Computed values

| compound | symmetry | case | theory | remark | result |
|---|---|---|---|---|---|
| 4H-silicon carbide | P63mc, No. 186 | Mo(i) center, 4H polytype, charge +2, spin 1, about Cs symmetry, nucleus: Mo with 6 C at 2.13 to 2.30 Å and 6 Si at 2.20 to 2.57 Å, part of the defect and with the most spin | HSE06 | the ground state is unsure | net spin on the atom (in its Voronoi cell) 1.088 electrons; net s spin on the atom (in its PAW sphere) 0.005 electrons; net p spin on the atom (in its PAW sphere) 0.001 electrons; net d spin on the atom (in its PAW sphere) 0.966 electrons; net f spin on the atom (in its PAW sphere) 0.001 electrons |
| amorphous In-Ga-Zn oxide (In:Ga:Zn = 1:1:4) | - | Zn atom (bonded to 4 O; 3.90 Å from the defect) at an O vacancy holding one H (charge +1; as H on metal; the missing O was bonded to 2 Ga and 2 Zn; nearest metals Ga at 1.8 Å, Ga at 1.9 Å, Zn at 2.5 Å, Zn at 2.7 Å and Zn at 3.3 Å) | r²SCAN | such values missed their lab check; a learned potential made the glass; includes a lasting rearrangement of the glass | quadrupole coupling C_Q of ⁶⁷Zn -10.6 MHz; field-gradient asymmetry η 0.69 |
| polar orthorhombic (Pca21) ZrO2 with Mg on 6.25% of the cation sites and compensating vacancies on 3.12% of the O sites | - | (001) film at +2% biaxial strain, one quasi-random Zr30Mg2O62 cell, uniform polarization reversal with oxygen crossing the cation planes, through Pbcm | r²SCAN+rVV10 | not checked against measurements; includes an atom's hop to another site | switching barrier 159.1 meV per formula unit; energy of the reversed state relative to the start, with the dopants left in place 20.8 meV per formula unit; spontaneous polarization (half the charge switched along c) 73.3 μC/cm² |
| pristine Ru(0001) | - | band of the symmetric Ru-C stretch of CH3 bonded to two Ru (one mode per cell) at the reacting site after the step AlMe3 → AlMe2* + Me*, computational cell 1.0 nm² in area | r²SCAN+rVV10 | such values missed their lab check in r2SCAN+rVV10; the product may have lower forms | harmonic wavenumber 437 cm-1; harmonic wavenumber with D in place of H 412 cm-1 |
| zinc-blende ZnS | F-43m | P on Zn's site | DD-RSH-CAM | a charge may not be stable | transition level above valence band (-1/-2) 3.71 eV; transition level below conduction band (-1/-2) 0.38 eV; transition level above valence band (-2/-3) 3.91 eV; transition level below conduction band (-2/-3) 0.18 eV |
| the reaction Pt(acac)2(g) + 6 H2O(g) → Pt(s) + 10 CO(g) + 13 H2(g) | - | acac: acetylacetonate | RPBE//rev-vdW-DF2 | this method missed its lab check, putting depositions too far uphill | electronic reaction energy 13.42 eV; reaction free energy with each gas at 1 bar (200 °C) -0.04 eV; reaction free energy with each gas at 1 bar (300 °C) -2.21 eV; reaction free energy with each gas at 1 bar (400 °C) -4.39 eV |
| monoclinic hafnia | P21/c, No. 14 | C(O)–Si(Hf) complex, 3-coordinate O site, mean O–Hf bond length 2.08 Å, spin-only moments 1 μB (charge +3) and 0 μB (charge +2) | HISS | it has rearranged away from the named sites; such values missed their lab check | emission width at 0 K (electron capture at charge +3) 0.59 eV |
| Pd(111) surface bearing a layer of atomic O | - | 10.1 oxygen atoms per square nanometer | BEEF-vdW on rescaled rev-vdW-DF2 geometries | the same calculation in rev-vdW-DF2 missed its lab check on pure metals | mean adsorption energy per O atom (O taken from gaseous H2O minus H2, negative if exothermic) 1.72 eV |
| attack by H2F3⁻(aq) on the SiON model cluster Si(OSiH3)(NH2)2-NHSiH3 with rupture of the Si–N bond | - | 3 extra explicit H2O, [etchant] = 1 M, associative pathway | LC-ωPBE-D3(BJ)/SMD//B3LYP-D4 | this method missed its lab check | Gibbs energy of the reactant complex relative to the separated reactants (25 °C) 14.5 kJ/mol; Gibbs energy of the first transition state relative to the separated reactants (Si-F forms, 25 °C) 31.0 kJ/mol; Gibbs energy of the first intermediate relative to the separated reactants (adduct, 25 °C) -31.5 kJ/mol; Gibbs energy of the second transition state relative to the separated reactants (H transfer, 25 °C) -21.3 kJ/mol; Gibbs energy of the second intermediate relative to the separated reactants (adduct, 25 °C) -46.7 kJ/mol; Gibbs energy of the third transition state relative to the separated reactants (Si-F forms, 25 °C) -7.1 kJ/mol |
| α-aluminum oxide | R-3c, No. 167 | Ga(Al)–La(Al) complex, charge -1, spin 1/2, about C1 symmetry, nucleus: O with 3 Al at 1.82 to 1.94 Å, 1 Ga at 2.13 Å and 1 La at 2.80 Å, 2.13 Å from the atom with the most spin | HSE06 | this charge is never the stable one | isotropic ¹⁷O hyperfine coupling a -180 MHz; axial ¹⁷O hyperfine coupling b (A∥ = a + 2b) -17.2 MHz; quadrupole coupling eQVzz/h of ¹⁷O 2.37 MHz; field-gradient asymmetry η 0.37; net spin on the atom (in its Voronoi cell) 0.121 electrons; net s spin on the atom (in its PAW sphere) 0.019 electrons |
| the reaction TaF5* → TaF4* + F* on Si-terminated TaSi2(10-12) precovered with 15.7 Si per nm² | - | 1.53 nm² cell | r²SCAN+rVV10//rev-vdW-DF2 | the same calculation in rev-vdW-DF2 missed its lab check on clean surfaces' barriers; the surface itself rearranges; the layer rearranges into a lower form than its reference; the layer has a lower arrangement that the search missed; the layer is metastable | reverse activation barrier from the separately adsorbed products 0.08 eV |
| cubic indium(III) phosphide | F-43m, No. 216 | Cd(In)–P(In) complex, charge +1, atom: P with 4 P at 2.21 to 2.25 Å, part of the defect | HSE06 ΔSCF on r²SCAN geometries | such values missed their lab check, which had only other elements; one k-point can split like atoms by about 0.3 eV | core-level P 2p binding-energy shift (relative to the perfect crystal) 3.55 eV |
| HfSiO4 | I41/amd | Ta on Si's site | G0W0@r²SCAN + r²SCAN relaxation energies | spin-orbit coupling matters here, and is left out; less sure for a partly filled d or f shell; the host's gap may be too narrow; not converged with the cell's size; not checked against measurements | transition level above valence band (+1/0) 5.75 eV; transition level above valence band (0/-2) 6.93 eV |
| interstitial oxygen in amorphous indium zinc oxide (In:Zn = 5:1) | - | at a site where it rests at charge 0 as a peroxide ion, with O bonded to In at 2.31 Å, In at 2.36 Å, In at 2.42 Å, and O bonded to Zn at 2.06 Å, In at 2.20 Å, In at 2.39 Å, Fermi level at the conduction band minimum, against ½O2 | HISS | a learned potential made the glass; not checked against measurements, and a related check on crystals missed; a single hole may be bound too weakly; one site in one model; a lower form of another sort isn't counted | formation energy (charge -1) 0.22 eV |
| InGaZnO4 in the amorphous state | - | O atom (neighbours Ga at 1.87 Å (which has 5 O), In at 1.99 Å (5 O), In at 2.17 Å (6 O); 2.56 Å from the defect) at an O vacancy (charge +2; the missing O was bonded to 2 In and 2 Ga; nearest metals In at 2.2 Å, Ga at 2.3 Å, Ga at 2.4 Å, In at 2.7 Å and Ga at 3.3 Å) | r²SCAN with half a core hole | such values missed their lab check; a learned potential made the glass | shift of the onset of the O K-edge absorption (relative to the same atom without the defect) -0.71 eV; shift of the centroid of the O K-edge absorption (relative to the same atom without the defect) -0.15 eV |
| Mo(110)/w-Al0.67Sc0.33N(0001)/Mo(110) capacitor in short circuit | - | 8 cation planes thick, ordered alloy with zigzag chains of the rarer cation, bcc Mo strained to fit the film, single domain, with Y in place of all the outermost cations at its top interface, at the bottom electrode | PBEsol on r²SCAN+rVV10 geometries | the same calculation in r2SCAN+rVV10 missed its lab check; an interface reacted; carriers spilled into the film in r2SCAN+rVV10, so barriers and fields reflect a pinned band edge, not the interface; includes any change in the interface's bonding | change in the electron barrier on polarization switching (pointing away from the electrode minus toward it) -0.51 eV |